DFT results

formula	symmetry	system	functional	remark	result
GaS	-	sheet, +3% uniaxial strain in its plane, at right angles to a shortest lattice vector	DFT (PBE)	-	E_strain 5.625 meV atom⁻¹; uniaxial stress (tension positive) 2.189 N/m
W3MoS8	P-6m2	+4.5% biaxial strain in the (0001) plane	PET-OMAD-S+D3(BJ) (machine-learned potential)	-	E_strain 60.60 meV atom⁻¹; average in-plane stress (tensile positive) 12.18 GPa
Nb2TiRe	P2/m	+1.2% (001) biaxial strain	PET-OMAD-S (machine-learned potential)	-	E_strain 3.642 meV atom⁻¹; average in-plane stress (tensile positive) 2.958 GPa
B1 yttrium(III) nitride	-	+0.8% uniaxial deformation along [110]	RPBE	-	E_strain 0.823 meV atom⁻¹; tension-positive uniaxial stress 2.163 GPa
Sb2Ge3O9	-	free-standing 2D crystal, +0.5% in-plane uniaxial strain perpendicular to the shortest lattice vector	DFT (PBEsol)	-	E_strain 0.013 meV atom⁻¹; uniaxial stress (tension positive) 0.096 N/m
ζ′-Ag2Ga	-	+1% biaxial strain in (0001), no Poisson relaxation	DFT (PBE)	-	E_strain 1.920 meV atom⁻¹; average in-plane stress (tensile positive) 1.923 GPa
spinel Sc2MnS4	-	+1.6% uniaxial deformation along [001]	SevenNet-0 (machine-learned potential)	-	E_strain 0.763 meV atom⁻¹; tension-positive uniaxial stress 0.756 GPa
NbMo2CrN4	P2/m	+2.25% uniaxial deformation along [100]	PET-OMat-S (machine-learned potential)	-	E_strain 5.445 meV atom⁻¹; tension-positive uniaxial stress 7.675 GPa
Sn2GeSi3N8	Pm	-3% (001) biaxial strain	MACE-MPA-0 (machine-learned potential)	-	E_strain 15.46 meV atom⁻¹; average in-plane stress (tensile positive) -6.589 GPa
K10N3I	P-6m2	uniaxial ε_[0001] = +3.6%, ε_⊥ = 0	revPBE	-	E_strain 3.417 meV atom⁻¹; tension-positive uniaxial stress 0.754 GPa
SnSSe	R3m	+0.8% uniaxial deformation along [1-100]	SevenNet-0 (machine-learned potential)	-	E_strain 0.196 meV atom⁻¹; tension-positive uniaxial stress 0.290 GPa
EuMnCoAs2	I-4m2	+1.2% uniaxial strain along [110]	SevenNet-0 (machine-learned potential)	-	E_strain 0.543 meV atom⁻¹; tension-positive uniaxial stress 0.831 GPa
LaLuO3	P3m1	+2% biaxial strain in the (0001) plane	r2SCAN meta-GGA	-	E_strain 9.101 meV atom⁻¹; average in-plane stress (tensile positive) 5.113 GPa
CdZnSSe	P3m1	+2% biaxial strain in (0001), no Poisson relaxation	DFT (PBE)	-	E_strain 6.375 meV atom⁻¹; average in-plane stress (tensile positive) 2.136 GPa
Mg2ZnO3	P3m1	-0.8% biaxial strain in the (0001) plane	rigid-ion Morse (force field)	-	E_strain 0.678 meV atom⁻¹; average in-plane stress (tensile positive) -1.184 GPa
half-Heusler HfNiSn	F-43m	-4.5% uniaxial strain along [111], other dimensions held	DFT (PBE)	-	E_strain 29.91 meV atom⁻¹; tension-positive uniaxial stress -11.53 GPa
Pb4S3Se	R-3m	-3% biaxial strain in (0001), no Poisson relaxation	PET-OMat-S (machine-learned potential)	-	E_strain 17.91 meV atom⁻¹; average in-plane stress (tensile positive) -3.711 GPa
LaYPt4Ga4	P4mm	+2% biaxial strain in the (001) plane, other dimensions held	DFT (PBE)	doubtful: it includes the strain energy of another functional's geometry	E_strain -18.28 meV atom⁻¹
W5Mo2	Fmmm	+3% biaxial strain in the (001) plane	EAM (force field)	-	E_strain 42.69 meV atom⁻¹; average in-plane stress (tensile positive) 13.56 GPa
wurtzite indium monoarsenide	-	-1% (0001) biaxial strain	PET-OMat-S+D3(BJ) (machine-learned potential)	-	E_strain 2.060 meV atom⁻¹; average in-plane stress (tensile positive) -1.165 GPa
PbSnTe2	Pmma	+0.5% (001) biaxial strain	r2SCAN meta-GGA	-	E_strain 0.333 meV atom⁻¹; average in-plane stress (tensile positive) 0.331 GPa
Pt6PbSb	P4/mmm	-1.5% uniaxial deformation along [110]	DFT (PBE)	-	E_strain 1.420 meV atom⁻¹; tension-positive uniaxial stress -1.748 GPa
CdHgSSe	R3m	-4.5% biaxial strain in (0001), no Poisson relaxation	PET-OMAD-S (machine-learned potential)	-	E_strain 45.87 meV atom⁻¹; average in-plane stress (tensile positive) -6.707 GPa
tausonite (strontium titanium trioxide)	-	-4.5% (001) biaxial strain	LAK	-	E_strain 70.47 meV atom⁻¹; average in-plane stress (tensile positive) -22.56 GPa